DFT results

amorphous In-Ga-Zn oxide (In:Ga:Zn = 1:1:2), In atom (bonded to 6 O; 2.71 Å from the defect) at interstitial H (charge -1; as a hydroxyl; nearest metals Zn at 2.4 Å, In at 2.6 Å, In at 2.7 Å, Ga at 2.9 Å and Zn at 2.9 Å) by HSE06 on r2SCAN geometries (remark: such values missed their lab check, which had only other elements; a learned potential made the glass; it may ionize in a larger cell; metals trap two of the electrons, and in HSE06 such forms are almost never as stable as charge +1; includes a lasting rearrangement of the glass; the sign means little, as η is near 1) → quadrupole coupling C_Q of ¹¹⁵In -353 MHz
rutile GeO$_{2}$, Ar$_{i}$, in the lowest-energy configuration along its migration path by r2SCAN meta-GGA (remark: not checked against measurements) → relaxation volume (charge 0) 22.7 Å³
3C-SiC [#216], Cr$_{Si}$, 3C polytype, charge +1, spin 1/2, about D2d symmetry, nucleus: Si with 4 C at 1.88 to 1.89 Å, 4.36 Å from the atom with the most spin, mean of 4 alike by r2SCAN on HSE06 geometries → net spin on the atom (in its Voronoi cell) 0.000 electrons
Si$_{42}$C$_{10}$O$_{64}$ model of amorphous silicon oxycarbide containing 9 at.% carbon and no hydrogen, reaction Si-O + HBr → Si-Br + H-O of one molecule with one Si-O bond, attack on Si bonded to 4 O, cleaving one 1.67 Å bond to O that bridges 2 Si at 133°, site chosen for low product energy by r2SCAN+rVV10 (remark: this method missed its lab check on reaction energies; the glass is a bond-switching model) → free energy of reaction (each gas at 1 bar, 25 °C) -0.47 eV, free energy of reaction (each gas at 1 bar, 400 °C) 0.07 eV, free energy of reaction (each gas at 1 bar, 900 °C) 0.75 eV
Bi_1 on Ta(110) by transition-state theory on PBEsol with r2SCAN+rVV10's prefactor (remark: the same calculation in r2SCAN+rVV10 missed its lab check on barriers) → rate per path of hopping in the easiest direction (25 °C) 550000 s⁻¹, rate per path of hopping in the easiest direction (100 °C) 1e+07 s⁻¹, rate per path of hopping in the easiest direction (250 °C) 3e+08 s⁻¹, rate per path of hopping in the easiest direction (400 °C) 1.9e+09 s⁻¹
amorphous In-Zn oxide (In:Zn = 5:1), In atom (bonded to 6 O at 2.07 to 2.42 Å), defect-free, quenched sample 3 by HSE06 on r2SCAN geometries (remark: such values missed their lab check, which had only other elements; a learned potential made the glass) → quadrupole coupling C_Q of ¹¹⁵In 152 MHz
o-HfO$_{2}$ [#29], Zr$_{Hf}$, charge -1, spin 1/2, about C1 symmetry, nucleus: Hf with 7 O at 2.05 to 2.23 Å, 3.39 Å from the atom with the most spin by PBEsol on HSE06 geometries (remark: hardly checked against measurements for such a metal; the electron may be partly the host's own; the isotropic part lacks core polarization) → isotropic ¹⁷⁷Hf hyperfine coupling a -4.34 MHz, axial ¹⁷⁷Hf hyperfine coupling b (A∥ = a + 2b) 1.41 MHz
cubic In$_{2}$O$_{3}$, Ge$_{In}$–Zn$_{In}$ pair, charge +1, spin 1/2, on the In site with 6 O at a mean 2.18 Å and the In site with 6 O at a mean 2.19 Å, about C1 symmetry, nucleus: O with 1 Zn at 2.19 Å and 3 In at 2.26 to 2.43 Å, with the most spin by HSE06 hybrid DFT (remark: a lower, rearranged state exists) → principal ¹⁷O hyperfine value (smallest in size) 53.0 MHz, principal ¹⁷O hyperfine value (middle in size) 53.8 MHz, principal ¹⁷O hyperfine value (largest in size) -252 MHz, core-polarization part of the isotropic ¹⁷O hyperfine coupling 89.0 MHz
the aqueous conversion of [Ru(C10H12N2O8)(OH)]²⁻ (octahedral, doublet, ligand bound by 2 amine N and 3 carboxyl O) to [Ru(C10H12N2O8)(OH)(H2O)]²⁻ (octahedral, doublet, ligand bound by 2 amine N and 2 carboxyl O), balanced by liquid water; ligand, in any protonation state: ethylenediaminetetraacetate by ωB97M-V/SMD//B3LYP-D4 with no outer waters (remark: not checked against measurements) → standard Gibbs energy change at 25 °C 18.9 kJ/mol
interstitial H near the interface of SiO2 on the polar faces of GaN, 1.2 Å into the GaN from interface 1, the Ga face, (0001), of GaN against SiO2, bonded to 1 N at charge +1, bonded to 1 Ga at charge -1, Fermi level at the VBM of GaN, against H2 molecules by HISS (remark: one site in one model; not checked against measurements) → formation energy (charge +1) -1.68 eV
the reaction TaCp(CO)2* → TaCp(CO)* + CO* on N-terminated ε-TaN(10-11) by r2SCAN+rVV10//rev-vdW-DF2 (remark: the same calculation in rev-vdW-DF2 missed its lab check; a pose with a barely broken bond is lower) → activation barrier from the adsorbed reactant 0.07 eV
HfZrO$_{4}$ (hafnium zirconium oxide) [#4], Gd$_{Hf}$, chemically ordered alloy, elemental reservoirs (Δμ$_{i}$ = 0 for all species) by r2SCAN with HSE06 band edges (remark: the guest's 4f shell is frozen; not checked against measurements) → formation energy with Fermi level in mid gap 1.10 eV, most stable charge with Fermi level in mid gap -1 e
Mo2C [Pbcn], ζ-Fe2N-type structure, axes a < c < b, in shear on (100) along [001], other stresses relaxed by r2SCAN meta-GGA → volume change (at 17.5% shear strain) 1.2 %, volume change (at 19.2% shear strain) 1.5 %, volume change (at 21% shear strain) 1.7 %
interstitial O near the interface of orthorhombic Hf0.5Zr0.5O2(100) on amorphous Al2O3, 4.7 Å into the orthorhombic Hf0.5Zr0.5O2 from interface 2, bonded to 1 Hf + 2 Zr at charge 0, bonded to 2 Hf + 2 Zr at charge -2 by TASK (remark: one site in one model; the defect moves or rebonds away from this site; its depth differs with its charge; the same calculation in HSE06 missed its lab check) → transition level above valence band of orthorhombic Hf0.5Zr0.5O2 (0/-2) 1.56 eV
additional ruthenium atom in the amorphous Sc$_{2}$O$_{3}$ matrix, total charge +2, sample mean over the set of cells by DD-PBE0 on r2SCAN geometries (remark: not checked against measurements; a learned potential made the glass; an electronic state is unsure; a lower path may be missing; the glass settles at the lowest site, which raises the barrier) → barrier to migrate 10 Å from its lowest site 3.12 eV
bare W(110), band of the skeletal bend at N bonded to two C and two W (mixed with the rock of CH3 bonded to N; the highest in wavenumber of 3 such; one mode per cell) at the reacting site after the step SiMe3(NMe2) → SiMe3* + NMe2*, 1.1 nm² cell by rev-vdW-DF2 (remark: such values missed their lab check in r2SCAN+rVV10; the product may have lower forms) → harmonic wavenumber 506 cm-1